| Crystal | Symmetry | System | lab value | Method | Result |
|---|---|---|---|---|---|
| trigonal Ba$_{3}$Ga$_{3}$O$_{14}$Si$_{2}$Ta | P321, #150 | - | - | DFT-r2SCAN | shear modulus 49 GPa; Young's modulus 126 GPa |
| monoclinic Al$_{2}$O$_{5}$V | C2/c, #15 | - | - | r2SCAN+U+rVV10 | largest atomic moment 0.79 μB; magnetisation 0.00 T; lead of parallel spins over the best other order -2 meV per magnetic atom |
| elpasolite-type AlF$_{6}$NaRb$_{2}$ | - | - | - | AFQMC on the volume (with the RPA's size correction and r2SCAN's curve) | bulk modulus by AFQMC 56 GPa; volume by AFQMC 13.98 Å³ per atom |
| orthorhombic Ni$_{5}$Zn$_{3}$ | Cmmm, #65 | - | - | DFT-r2SCAN | energy of formation -0.16 eV per atom |
| orthorhombic Mn$_{2}$NZn | Cmcm, #63 | u: 6.3, double counting: fixed, bands: pbesol, kelvin: 600 | - | PBEsol+DMFT at 600 K with U = 6.3 eV, no U on the anions and a fixed double counting | magnetic ions' share of the states at the poorer edge of the gap by DMFT, taken as 0 if there is no gap or a wide band sets it 0.00 % |
| tetragonal Mn$_{2}$RhTi$_{3}$ | P4/mmm, #123 | - | - | DFT-r2SCAN | shear modulus 68 GPa; Young's modulus 178 GPa |
| tetragonal BaLaSn | I4/mmm, #139 | - | - | DFT-r2SCAN | theoretical band gap 0.00 eV |
| Sr3OTe2 | Pnma | - | - | DFT-HSE06 | theoretical band gap 2.84 eV |
| diaspore-type HO$_{2}$Sc | - | - | HO2Sc (orthorhombic): formation enthalpy -1093.3 kJ/mol, or -2.8328 eV/atom (298 K) | r2SCAN+rVV10 | energy of formation -2.86 eV per atom |
| monoclinic MoRu$_{2}$ | C2/m, #12 | - | - | DFT-r2SCAN | shear modulus 147 GPa; Young's modulus 380 GPa |
| double perovskite Ba2MgWO6 | Fm-3m | - | - | r2SCAN+U | theoretical band gap 3.43 eV |
| monoclinic Li$_{5}$NbO$_{5}$ | C2/m, #12 | - | - | DFT-r2SCAN | shear modulus 72 GPa; Young's modulus 176 GPa |
| BaSr2(PO4)2 | R-3m | - | - | r2SCAN0 | net moment 0.00 μB per atom |
| hexagonal AlBiMg$_{14}$ (0001) | P-6m2, #187 | - | - | DFT-r2SCAN | surface energy 0.48 J/m² |
| monoclinic KNaO$_{4}$Zn$_{3}$ (010) | Cm, #8 | - | - | DFT-r2SCAN | surface energy 0.81 J/m² |
| rhombohedral ordered GeTe$_{0.5}$Se$_{0.5}$ | R-3m, #166 | - | - | DFT-r2SCAN | volume 24.4 Å³ per atom |